First-principles data

## CsGdHgSe₃ in Cmcm, #63, at 300 K
r²SCAN+rVV10 results
κL along a: 1.5 W/m·K
lattice thermal conductivity κl in the b direction: 0.49 W/m·K
κL,c: 1.1 W/m·K

## Ba₃Pt₂O₉ in R-3c, #167, at 600 K
DFT (r2SCAN) results
remark: metallic, and in good metals electrons carry most of the heat; the lattice part leaves out scattering by electrons, so may be too high
κL along a: 1.2 W/m·K
lattice thermal conductivity κl in the b direction: 1.2 W/m·K
κL,c: 1.1 W/m·K

## beta-LiFePO₄, at 600 K
r²SCAN+U results
lattice component of thermal conductivity (κl): 3.4 W/m·K
lattice thermal conductivity without isotope scattering: 3.4 W/m·K
lattice thermal conductivity at a grain size of 100 nm: 3.0 W/m·K
thermal diffusivity α (lattice only): 0.95 mm²/s
volumetric heat capacity at constant volume: 3.60 MJ/(m³ K)
anharmonic phonon linewidth as a percentage of phonon frequency (weighted by heat capacity): 7.6

## cubic Laves phase NbCo₂, at 300 K
DFT (r2SCAN) results
remark: metallic, and in good metals electrons carry most of the heat; the lattice part leaves out scattering by electrons, so may be too high
lattice component of thermal conductivity (κl): 18 W/m·K
lattice thermal conductivity without isotope scattering: 18 W/m·K
lattice thermal conductivity at a grain size of 100 nm: 13 W/m·K
thermal diffusivity α (lattice only): 6.0 mm²/s
volumetric heat capacity at constant volume: 2.96 MJ/(m³ K)
anharmonic phonon linewidth as a percentage of phonon frequency (weighted by heat capacity): 0.46

## ScTe in P63/mmc, at 600 K
DFT (r2SCAN) results
remark: metallic, and in good metals electrons carry most of the heat; by r2SCAN, their part is 9 W/(m K) at 300 K; the lattice part leaves out scattering by electrons, so may be too high
lattice component of thermal conductivity (κl): 2.5 W/m·K
lattice thermal conductivity without isotope scattering: 2.5 W/m·K
lattice thermal conductivity at a grain size of 100 nm: 1.9 W/m·K
thermal diffusivity α (lattice only): 1.5 mm²/s
volumetric heat capacity at constant volume: 1.61 MJ/(m³ K)
anharmonic phonon linewidth as a percentage of phonon frequency (weighted by heat capacity): 5.4

## Dy₂O₂(CN₂) in P-3m1, #164, at 300 K
DFT (r2SCAN) results
κL along a: 11 W/m·K
lattice thermal conductivity κl in the b direction: 11 W/m·K
κL,c: 6.1 W/m·K

## Ce₃FeAlS₇ in P6₃, #173, at 300 K
DFT (r2SCAN) results
lattice component of thermal conductivity (κl): 0.85 W/m·K
lattice thermal conductivity without isotope scattering: 0.86 W/m·K
lattice thermal conductivity at a grain size of 100 nm: 0.76 W/m·K
thermal diffusivity α (lattice only): 0.50 mm²/s
volumetric heat capacity at constant volume: 1.70 MJ/(m³ K)
anharmonic phonon linewidth as a percentage of phonon frequency (weighted by heat capacity): 5.3

## BiGaCrO6 in P42nm, at 300 K
DFT (r2SCAN) results
κL along a: 7.8 W/m·K
lattice thermal conductivity κl in the b direction: 7.8 W/m·K
κL,c: 7.6 W/m·K

## RbSmO₂ in R-3m, #166, at 300 K
DFT (r2SCAN) results
lattice component of thermal conductivity (κl): 6.3 W/m·K
lattice thermal conductivity without isotope scattering: 6.5 W/m·K
lattice thermal conductivity at a grain size of 100 nm: 4.9 W/m·K
thermal diffusivity α (lattice only): 3.1 mm²/s
volumetric heat capacity at constant volume: 2.02 MJ/(m³ K)
anharmonic phonon linewidth as a percentage of phonon frequency (weighted by heat capacity): 2.2

## Cu₂HgSnS₄ in I-42m, #121, at 300 K
DFT (r2SCAN) results
κL along a: 2.0 W/m·K
lattice thermal conductivity κl in the b direction: 2.0 W/m·K
κL,c: 1.4 W/m·K

## TbH₂Br in R-3m, #166, at 600 K
r²SCAN+rVV10 results
lattice component of thermal conductivity (κl): 3.8 W/m·K
lattice thermal conductivity without isotope scattering: 3.8 W/m·K
lattice thermal conductivity at a grain size of 100 nm: 3.1 W/m·K
thermal diffusivity α (lattice only): 1.8 mm²/s
volumetric heat capacity at constant volume: 2.14 MJ/(m³ K)
anharmonic phonon linewidth as a percentage of phonon frequency (weighted by heat capacity): 5.2

## CrB-type YSi, at 600 K
DFT (r2SCAN) results
remark: metallic, and in good metals electrons carry most of the heat; by r2SCAN, their part is 31 W/(m K) at 300 K; the lattice part leaves out scattering by electrons, so may be too high
lattice component of thermal conductivity (κl): 9.2 W/m·K
lattice thermal conductivity without isotope scattering: 9.2 W/m·K
lattice thermal conductivity at a grain size of 100 nm: 5.8 W/m·K
thermal diffusivity α (lattice only): 4.9 mm²/s
volumetric heat capacity at constant volume: 1.86 MJ/(m³ K)
anharmonic phonon linewidth as a percentage of phonon frequency (weighted by heat capacity): 1.5